Computed values

crystal, symmetry, system, functional, remark, result
cobalt monoboride (CoB), "Pnma, #62", (210) surface plane, r2SCAN, "on (210), next to B and Co", r2SCAN energy of NH3 fragments coadsorbed on neighboring sites -1.22 eV
CuPt2Ti, "I4/mmm, #139", -, r2SCAN, -, V/N 14.2 Å³/atom